Simulation summary

GGA-PBE run on sodium ferrite in #12, (001) biaxial strain, ε = +0.75% finished: lattice parameter along the a axis = 5.414 Å, cell length b = 3.035 Å, cell length c = 5.649 Å, theoretical density = 4.192 g/cm^3, ⟨dNN⟩ = 2.135 Å, distance from oxygen to the closest atom in its first coordination shell = 2.050 Å [experimental value: unstrained NaFeO2 (phase not stated): density = 4.05 g/cm³]
LDA run on In2GaAlO4 in P-3m1 finished: E_f = -2.06 eV per atom
PET-MAD-S 1.6 (machine-learned potential) run on Mg3ZnS3Se in Pmm2, -1% biaxial strain in the (001) plane finished: strain energy = 0.889 meV per atom, half-trace of the in-plane stress tensor (compression negative) = -0.627 GPa
r²SCAN run on FeMoPBi in #6 (remark: doubtful: it includes the strain energy of another functional's geometry) finished: E_f = 0.14 eV per atom